First-principles data

Calculations on TaNbAl2 (P4/mmm) with r2SCAN yield a density of states at the Fermi level with spin-orbit coupling of 0.40 per eV per atom and a SOC-corrected cohesive energy of 5.57 eV/atom.
With r2SCAN, we obtain for IrPt3Sb8 (R-3) a density of states at the Fermi level with spin-orbit coupling of 0.33 per eV per atom.